When the hcp Ru(0001) / hcp Ru(0001) interface with 28.1 O atoms per nm² inserted (bottom layer named first, in-plane close-packed directions parallel) is calculated with r2SCAN (remark: an idealized interface; a lower structure may exist), the average Bader charge of O atoms in the interlayer is -0.78 e and the minimum O–Ru separation is 1.96 angstrom.

When the Mo/Mo via interface, bcc (110) on both sides, with 14.2 O atoms/nm² at the interface (bottom layer named first, in-plane close-packed directions parallel) is calculated with r2SCAN (remark: an idealized interface), the average Bader charge of O atoms in the interlayer is -1.17 e and the minimum O–Mo separation is 2.04 angstrom.

We ran r2SCAN on the fcc-Cu(111)/hcp-Ru(0001) interface at an interfacial O coverage of 2.7 atoms nm⁻² (stack given from the bottom upwards, 13:12 matched surface cells, coherency strain up to 1.4%, azimuthal misorientation 16° between successive crystals' close-packed rows) (remark: an idealized interface; a lower structure may exist) and found that its average Bader charge of O atoms in the interlayer is -1.00 e, its minimum O–Cu separation is 1.94 angstrom and its minimum O–Ru separation is 1.97 angstrom.